Within AM05, a scandium atom occupying a zirconium lattice site in Ti2ZrMoC4 (space group R3m) (1 out of 4) (remark: doubtful: it includes the strain energy of another functional's geometry) is found to have a substitution energy of 0.30 eV.
Within r²SCAN+SOC, the (110) surface of ScSeS (space group P-1) (11.5 Å film) is found to have an electron affinity of 4.57 eV.
A gold atom occupying a nickel lattice site in Rh2NiAl (space group Fm-3m) (1 out of 8) was studied in PBEsol, where its a equals 5.917 Å, its average nearest-neighbor distance at the 8-coordinate dopant site equals 2.662 Å and its change in average atomic volume equals 1.831 %.
a (100)-oriented WNiAl surface (space group Cmmm) (8.1 Å thick film) was studied in HSE06 (remark: doubtful: it includes the strain energy of another functional's geometry), where its surface energy per unit area equals 2.46 J m⁻².
GaFe3N4 (space group P-43m) was studied in r2SCAN, where its density equals 6.113 g/cm³, its avg. NN distance r_NN equals 1.853 Å, its a equals 4.303 Å, its average distance between Ga and its 4 nearest neighbours equals 1.929 Å and its average distance between Fe and its 4 nearest neighbours equals 1.842 Å.
Li3Nb2VCo3Al3 (space group Cc) was studied in HSE06, where its E_f equals -0.06 eV atom⁻¹.
Within r2SCAN, a (100)-oriented slab of CaCo4As2 (around 14 Å in thickness, indices relative to the ordered structure's axes, outermost As exchanged for Sb) (remark: doubtful) is found to have a vacuum work function of 4.70 eV.
A strontium atom occupying a barium lattice site (next to 6 Au and 12 Pt) in Ba2Pt5Au5 (space group Pmmm) (1 out of 4) was studied in PBEsol, where its substitution energy equals -0.05 eV.